crystal	symmetry	case	functional	remark	result
gaseous Sn(NEtMe)4	-	name: tetrakis(ethylmethylamido)tin	binary-encounter-Bethe (BEB) theory on Hartree-Fock orbitals with an ωB97M-V threshold	not checked against measurements	8 eV total electron ionisation (EI) cross-section 0.105 Å²; 10 eV total electron ionisation (EI) cross-section 0.769 Å²; 12 eV total electron ionisation (EI) cross-section 1.98 Å²; 15 eV total electron ionisation (EI) cross-section 5.32 Å²; 20 eV total electron ionisation (EI) cross-section 14.6 Å²; 30 eV total electron ionisation (EI) cross-section 29.0 Å²
polar orthorhombic (Pca21) ZrO2 with Y on 6.25% of the cation sites and compensating vacancies on 1.56% of the O sites	-	stress-free, one quasi-random Zr30Y2O63 cell, uniform polarization reversal with oxygen crossing the cation planes, through Pbcm	DFT-LDA	the same calculation in r2SCAN+rVV10 missed its lab check; real films switch at far lower fields	intrinsic coercive field from the maximum slope of the switching path, forward 16.0 MV/cm; ideal coercive field from the steepest point of the switching energy profile, backward 14.8 MV/cm
amorphous InGaZnO_x (In/Ga/Zn molar ratio 1/1/2)	-	Zn atom (bonded to 4 O; 3.34 Å from the defect) at an O vacancy holding two H (charge 0; as two H on metals; the missing O was bonded to 1 In, 1 Ga and 2 Zn; nearest metals In at 1.9 Å, Zn at 2.4 Å, Zn at 2.4 Å, Ga at 2.7 Å and Zn at 3.4 Å)	HSE06 on r²SCAN geometries	such values missed their lab check; a learned potential made the glass; includes a lasting rearrangement of the glass	QCC C_Q for Zn-67 -21.1 MHz
the aqueous cleavage of the Ge-H bond of Ge(GeH3)(OH)2-H (a cluster model of germanium) by HF	-	3 further explicit waters, etchant at 1 mol/L, associative path	r²SCAN-D4/SMD//B3LYP-D4	this method missed its lab check	ΔG of the reactant complex vs. separated reactants (25 °C) 13.9 kJ mol⁻¹; free energy of the adduct intermediate relative to the isolated reactants at 25 °C 50.6 kJ mol⁻¹; free energy of the second transition state (Ge–H bond breaking and hydrogen transfer) with respect to the isolated reactants at 25 °C 93.1 kJ mol⁻¹; relative Gibbs energy of the post-reaction complex (25 °C, separated reactants as zero) -20.0 kJ mol⁻¹
neutral loss of PF3 on electron ionization of gaseous Ru(CO)2(PF3) (products: Ru(CO)2⁺ + PF3 + 2 e⁻)	-	-	ωB97M-V//ωB97X-D3(BJ)	not checked against measurements; far from the other functionals	Eth (thermochemical, 0 K) 8.74 eV
hafnium(III) nitride (HfN)	Fm-3m	O interstitial, most stable site, O next to 4 Hf and 4 N, O taken from H2O with release of H2	PBEsol on rescaled r²SCAN geometries	not checked against measurements	solution energy E_sol excluding zero-point energy 2.31 eV; energy of solution corrected for zero-point vibrations using r2SCAN frequencies 2.14 eV
rearranged model of F-containing a-Al2O3 with HF adsorbed at an areal density of 7.2 nm⁻²	-	removal of one surface atom as H2O(g), 1.11 nm² cell	rev-vdW-DF2//r²SCAN+rVV10	not checked against measurements; a rebuilt layer, which a real surface needn't reach; an upper bound; one patch of a glass that a learned potential made	removal energy of the most easily removed site found, with surface species providing any ligands 1.13 eV
a-HfO2 with a surface OH coverage of 6.7 per nm²	-	reaction O-H* + HfCp2Cl2 → O-Hf(C5H5)2Cl* + HCl (HfCp2Cl2 = dichlorobis(cyclopentadienyl)hafnium) at a full inhibitor layer of (dimethylamino)trimethylsilane (bound by SiMe3(NMe2) + H* → SiC3H9* + C2H7N; 2.5 per nm²), 1.19 nm² cell, gas at 10 Pa	transition-state theory on r²SCAN+rVV10	not checked against measurements; one patch of a glass that a learned potential made; with estimated vibrations	log10 of the net rate per site in s⁻¹ at 150 °C, ignoring competing reactions -19.9; log10 of the net rate per site in s⁻¹ at 250 °C, ignoring competing reactions -15.8; log10 of the net rate per site in s⁻¹ at 350 °C, ignoring competing reactions -13.1
copper (Cu)	Fm-3m	Cl interstitial, under 1 bar of Cl2, if no compound forms	r²SCAN+rVV10 on rescaled r²SCAN geometries	not checked against measurements; the small cell strains the interstitial, raising its energy	log10 of the equilibrium concentration of dissolved Cl in atoms per host atom at 100 °C -60.7; log10 of the equilibrium concentration of dissolved Cl in atoms per host atom at 400 °C -35.7; log10 of the equilibrium concentration of dissolved Cl in atoms per host atom at 800 °C -24.1
amorphous In-Zn oxide (In:Zn = 1:1)	-	O atom (bonded to 2 In and 2 Zn; 2.81 Å from the defect) at an O vacancy (charge 0; the missing O was bonded to 1 In and 3 Zn; nearest metals In at 1.7 Å, Zn at 1.7 Å, Zn at 1.7 Å, Zn at 2.6 Å and Zn at 3.3 Å)	LAK on r²SCAN geometries	such values missed their lab check; a learned potential made the glass	oxygen-17 quadrupolar coupling C_Q 3.92 MHz
Mo	Im-3m	free-standing 0.16 nm thick (100) film, 1 atomic layer	PBEsol on rescaled r²SCAN geometries	this method missed its lab check on elements' work functions; the relaxation wasn't fully converged	electron work function 4.26 eV
the (11-24)[1-100] symmetric tilt grain boundary in hcp Ti	-	-	DFT (r2SCAN)	not checked against measurements	bulk cleavage energy on the grain boundary planes 4.09 J/m^2
wurtzite AlN with Ga on 66.7% of the cation sites	-	stress-free, one quasi-random Ga32Al16N48 cell, single domain	hybrid DFT (HSE06)	the same calculation in r2SCAN+rVV10 missed its lab check	piezoelectric coefficient d33 3.2 pm/V; piezoelectric coefficient d31 -1.5 pm/V; piezoelectric coefficient d15 -3.0 pm/V; effective piezoelectric coefficient d33,f of a clamped film along c 2.41 pm/V
a-Ta2O5 with a surface OH coverage of 4.7 per nm²	-	reaction O-H* + Hf(NMe2)4 → O-Hf(NMe2)3* + HNMe2 (Hf(NMe2)4 = tetrakis(dimethylamido)hafnium), 1.27 nm² cell, gas at 10 Pa	transition-state theory on optB88-vdW//r²SCAN+rVV10	r2SCAN+rVV10 missed its lab check on sticking probabilities; an upper limit; no saddle was found; one patch of a glass that a learned potential made; the slab has a lower form; with estimated vibrations	log10 of the reaction probability at 250 °C 0.0
bare (0001) face of ruthenium	-	reaction SiH2(NEt2)2 → SiH2(NEt2)2* (between the inhibitors; SiH2(NEt2)2 = bis(diethylamino)silane) at a full inhibitor layer of (dimethylamino)trimethylsilane (bound by SiMe3(NMe2) → SiC5H14N* + ½ H2; 1.9 per nm²), 1.57 nm² cell	optB88-vdW//r²SCAN+rVV10	not checked against measurements; other bonds change too; the inhibitors move aside, over an unknown barrier	reaction energy from the separated reactants to the adsorbed products -1.45 eV
TiO2 (anatase, 8 f.u.) with Ti partially replaced by 1 Er and 1 Ta	-	lowest arrangement found, stress-free, space group P1, the ideal anatase cell's axes a ≤ b	DFT-LDA	the same calculation in r2SCAN+rVV10 missed its lab check; the cell is polar, so this may be a frozen ferroelectric's response	polar soft-mode frequency ωSM along a 146 cm-1; soft-mode frequency ωs in the b direction 32 cm-1; frequency of the soft mode polarized along c 269 cm-1; soft-mode fraction of the ionic dielectric tensor component ε_ion,aa 0.16; soft-mode share of the b-axis lattice permittivity 0.40; fraction of the c-axis ionic permittivity due to the soft mode 0.20